the reactant complex of the gas-phase protolysis WBr5 + PH3 → W(PH2)Br4 + HBr (doublet) was studied in PW6B95-D3(BJ)//ωB97X-D3(BJ) (remark: not checked against measurements; strong spin-orbit coupling is left out), where its ΔH(298 K) relative to separated reactants equals -77.8 kJ mol⁻¹. the reactant complex of the gas-phase protolysis Pt(CH3)CpCl2 + HCl → PtCpCl3 + CH4 (singlet) was studied in ωB97M-V//ωB97X-D3(BJ) (remark: not checked against measurements), where its ΔH(298 K) relative to separated reactants equals -31.7 kJ mol⁻¹. an intermediate of the gas-phase ligand exchange RhF6 + SiCl4 → RhClF5 + SiCl3F (quartet, whose only reacting bonds are the old Rh-F and the new Si-F) was studied in PBE0-D3(BJ)//ωB97X-D3(BJ) (remark: not checked against measurements), where its ΔH(298 K) relative to separated reactants equals -53.0 kJ mol⁻¹. the reactant complex of the gas-phase ligand exchange MoO2(acac)2 + Al(CH3)3 → MoO2(acac)(CH3) + Al(acac)(CH3)2 (singlet; acac: acetylacetonate) was studied in PBE0-D3(BJ)//ωB97X-D3(BJ) (ωB97X-V for some structures) (remark: not checked against measurements), where its ΔH(298 K) relative to separated reactants equals -104.6 kJ mol⁻¹. the post-reaction complex of the ligand exchange Ti(CH₃)₂F₂ + Al(CH₃)₃ → Ti(CH₃)₃F + Al(CH₃)₂F in the gas phase (spin singlet) was studied in PW6B95-D3(BJ)//ωB97X-D3(BJ) (remark: not checked against measurements), where its ΔH(298 K) relative to separated reactants equals -100.1 kJ mol⁻¹. the product complex of the gas-phase protolysis Ir(Me-amd)(CO)2 + HCOOH → Ir(HCOO)(CO)2 + HMe-amd (singlet; HMe-amd: N,N'-dimethylacetamidine, Me-amd: N,N'-dimethylacetamidinate) was studied in PBE0-D3(BJ)//ωB97X-D3(BJ) (remark: not checked against measurements), where its ΔH(298 K) relative to separated reactants equals -87.1 kJ mol⁻¹. Within ωB97M-V//ωB97X-D3(BJ), the reactant complex for gas-phase abstraction from Zn(C₂H₅)₂ by CH₃ to give Zn(C₂H₄)(C₂H₅) and CH₄ (spin multiplicity 2) (remark: not checked against measurements) is found to have a ΔH(298 K) relative to separated reactants of -11.9 kJ mol⁻¹. the pre-reactive complex for gas-phase ligand exchange between SiHCl(CH₃)₂ and AlH₃ to form SiH₂ClCH₃ and AlH₂(CH₃) (spin singlet) was studied in PW6B95-D3(BJ)//ωB97X-D3(BJ) (remark: not checked against measurements), where its ΔH(298 K) relative to separated reactants equals -46.3 kJ mol⁻¹. the product complex of the gas-phase protolysis Pt(CH3)3Cp + CH3C(O)OH → Pt(CH3C(O)O)(CH3)2Cp + CH4 (spin singlet) was studied in r2SCAN-D4//ωB97X-D3(BJ) (remark: not checked against measurements), where its ΔH(298 K) relative to separated reactants equals -32.2 kJ mol⁻¹. Within ωB97M-V//ωB97X-D3(BJ), the reactant complex of the gas-phase insertion MoH2(EtCp)2 + SiF2 → MoH(SiHF2)(EtCp)2 (spin singlet) (remark: not checked against measurements) is found to have a ΔH(298 K) relative to separated reactants of -50.5 kJ mol⁻¹. the pre-reactive complex for gas-phase ligand exchange between InH₂(CH₃) and AlH₃ to form InH₃ and AlH₂(CH₃) (spin singlet) was studied in PBE0-D3(BJ)//ωB97X-D3(BJ) (remark: not checked against measurements), where its ΔH(298 K) relative to separated reactants equals -126.9 kJ mol⁻¹. Within PBE0-D3(BJ)//ωB97X-D3(BJ), an intermediate of the gas-phase protolysis Rh(hfac)(CO)2 + N2H4 → Rh(NH2NH)(CO)2 + Hhfac (singlet, whose only reacting bonds are the old H-N and the new Rh-N; Hhfac: hexafluoroacetylacetone (enol), hfac: hexafluoroacetylacetonate) (remark: not checked against measurements) is found to have a ΔH(298 K) relative to separated reactants of 0.1 kJ mol⁻¹. Within PBE0-D3(BJ)//ωB97X-D3(BJ), the product complex of the gas-phase abstraction Ni(tmeda)Cl2 + F → Ni(CH3N(CH2)CH2CH2N(CH3)CH3)Cl2 + HF (doublet; tmeda: tetramethylethylenediamine) (remark: not checked against measurements; spin-contaminated) is found to have a ΔH(298 K) relative to separated reactants of -267.5 kJ mol⁻¹. Within PBE0-D3(BJ)//ωB97X-D3(BJ), the initial complex formed between Ta(CH₃)₃Cl₂ and SiCl₂ in the gas phase en route to the insertion product Ta(SiCl₃)(CH₃)₃Cl (spin singlet) (remark: not checked against measurements) is found to have a ΔH(298 K) relative to separated reactants of -19.3 kJ mol⁻¹. Within r2SCAN-D4//ωB97X-D3(BJ), the pre-reactive complex for gas-phase ligand exchange between NbHF₄ and AlH₃ to form NbH₂F₃ and AlH₂F (spin singlet) (remark: not checked against measurements) is found to have a ΔH(298 K) relative to separated reactants of -109.2 kJ mol⁻¹. the product complex of the gas-phase ligand exchange MgCp2 + AlCl3 → MgCpCl + AlCpCl2 (spin singlet) was studied in r2SCAN-D4//ωB97X-D3(BJ) (remark: not checked against measurements), where its ΔH(298 K) relative to separated reactants equals -125.2 kJ mol⁻¹. Within ωB97M-V//ωB97X-D3(BJ), the reactant complex of the gas-phase abstraction HfF4 + SiCl3 → HfF3 + SiCl3F (doublet) (remark: not checked against measurements; strong spin-orbit coupling is left out) is found to have a ΔH(298 K) relative to separated reactants of -22.7 kJ mol⁻¹. the product complex of the gas-phase protolysis Mo(CH2CHCH2)Cp(CO)2 + CH3CH(CH3)OH → Mo(CH3CH(CH3)O)Cp(CO)2 + CH3CHCH2 (singlet) was studied in r2SCAN-D4//ωB97X-D3(BJ) (remark: not checked against measurements), where its ΔH(298 K) relative to separated reactants equals 0.7 kJ mol⁻¹. Within PBE0-D3(BJ)//ωB97X-D3(BJ), the precursor complex for gas-phase protolysis, Hf(N(CH₃)₂)4 + N₂H₄ → Hf(N(CH₃)₂)3(NH₂NH) + HN(CH₃)₂ (spin singlet) (remark: not checked against measurements) is found to have a ΔH(298 K) relative to separated reactants of -52.5 kJ mol⁻¹. the pre-reactive complex for gas-phase ligand exchange between AlH(CH₃)Cl and BH₃ to form AlH₂Cl and BH₂CH₃ (spin singlet) was studied in ωB97M-V//ωB97X-D3(BJ) (remark: not checked against measurements), where its ΔH(298 K) relative to separated reactants equals -158.6 kJ mol⁻¹. the reactant-complex minimum on the gas-phase potential energy surface for the protolysis RhCl₃ + CH₃C(O)OH → Rh(CH₃C(O)O)Cl₂ + HCl (spin singlet) was studied in PBE0-D3(BJ)//ωB97X-D3(BJ) (remark: not checked against measurements; a ground state's spin is unsure), where its ΔH(298 K) relative to separated reactants equals -118.0 kJ mol⁻¹. Within PW6B95-D3(BJ)//ωB97X-D3(BJ), an intermediate of the gas-phase protolysis TaI5 + (CH3)2NNH2 → Ta(CH3N(CH3)NH)I4 + HI (S = 0, reacting bonds present: only the original H-N and the newly formed Ta-N) (remark: not checked against measurements) is found to have a ΔH(298 K) relative to separated reactants of -35.8 kJ mol⁻¹. Within PW6B95-D3(BJ)//ωB97X-D3(BJ), the product complex of the gas-phase protolysis Mo((CH3)3CN)2(N(CH3)2)2 + H2O2 → Mo((CH3)3CN)2(N(CH3)2)(OOH) + HN(CH3)2 (spin singlet) (remark: not checked against measurements) is found to have a ΔH(298 K) relative to separated reactants of -87.4 kJ mol⁻¹. Within PBE0-D3(BJ)//ωB97X-D3(BJ), the pre-reaction complex of the gas-phase protolysis TaI₅ + H₂O₂ → Ta(OOH)I₄ + HI (spin singlet) (remark: not checked against measurements) is found to have a ΔH(298 K) relative to separated reactants of -57.8 kJ mol⁻¹. Within ωB97M-V//ωB97X-D3(BJ), the reactant complex for gas-phase abstraction from Pt(CH₃)₂(CO)₂ by OH to give Pt(CH₂)(CH₃)(CO)₂ and H₂O (spin multiplicity 2) (remark: not checked against measurements) is found to have a ΔH(298 K) relative to separated reactants of -50.5 kJ mol⁻¹. the reactant complex of the gas-phase oxidative addition Rh(hfac)(CO) + H2O → RhH(hfac)(OH)(CO) (singlet; hfac: hexafluoroacetylacetonate) was studied in PW6B95-D3(BJ)//ωB97X-D3(BJ) (remark: not checked against measurements), where its ΔH(298 K) relative to separated reactants equals -106.8 kJ mol⁻¹. the product complex of the gas-phase ligand exchange InF3 + SiH2I2 → InF2I + SiH2FI (singlet) was studied in r2SCAN-D4//ωB97X-D3(BJ) (remark: not checked against measurements), where its ΔH(298 K) relative to separated reactants equals -199.6 kJ mol⁻¹. Within r2SCAN-D4//ωB97X-D3(BJ), the complex between the products Pt(NH₂)₄F₂ and HF of the gas-phase Pt(NH₂)₃F₃ + NH₃ protolysis (spin singlet) (remark: not checked against measurements; spin-contaminated) is found to have a ΔH(298 K) relative to separated reactants of -52.7 kJ mol⁻¹. Within ωB97M-V//ωB97X-D3(BJ), the reactant complex of the gas-phase protolysis SnCl2 + H2O2 → Sn(OOH)Cl + HCl (singlet) (remark: not checked against measurements) is found to have a ΔH(298 K) relative to separated reactants of -67.9 kJ mol⁻¹. Within PW6B95-D3(BJ)//ωB97X-D3(BJ), a gas-phase ZrCl₄ + SiHCl → Zr(SiHCl₂)Cl₃ insertion intermediate (off-pathway species, S = 0, with both reactant-side and product-side bonds) (remark: not checked against measurements) is found to have a ΔH(298 K) relative to separated reactants of -112.4 kJ mol⁻¹. the product complex of the gas-phase protolysis Ni(CH2CHCH2)Cp + CH3CH2OH → Ni(CH2CHCH2)(CH3CH2O) + CpH (singlet) was studied in ωB97M-V//ωB97X-D3(BJ) (remark: not checked against measurements), where its ΔH(298 K) relative to separated reactants equals 58.1 kJ mol⁻¹. Within PBE0-D3(BJ)//ωB97X-D3(BJ), the reactant complex of the gas-phase protolysis TaH3Cp2 + HI → TaH2Cp2I + H2 (spin singlet) (remark: not checked against measurements) is found to have a ΔH(298 K) relative to separated reactants of -36.1 kJ mol⁻¹.